Calculated properties

Calculations on Fe incorporated on the Ga sublattice (FeGa) in InGaZnO$_{4}$ [No. 10] (Ga and Zn ordered in rows, charge 0, spin 5/2, about Cs symmetry) with r2SCAN on HSE06 geometries yield a net spin on all the Fe atoms of 4.13 electrons, a net spin on all the Ga atoms of 0.02 electrons, a net spin on all the In atoms of 0.01 electrons, a net spin on all the O atoms of 0.81 electrons and a net spin on all the Zn atoms of 0.04 electrons.
Calculations on bis(ethylcyclopentadienyl)ruthenium adsorbed on a full inhibitor layer of HCOOH (bound by HCOOH + OH* → CHO2* + H2O; 1.4 per nm²) on methylated amorphous SiO$_{2}$ with 2.8 Si-CH$_{3}$/nm² and 1.4 OH/nm² (model of SiOCH) (1.45 nm² cell, gas at 10 Pa) with transition-state theory on optB88-vdW//r2SCAN+rVV10 (remark: not checked against measurements; one patch of a glass that a learned potential made; the slab may have a lower form; with estimated vibrations) yield a log10 of the equilibrium fractional coverage by the intact molecule, ignoring reactions (250 °C) of -6.4.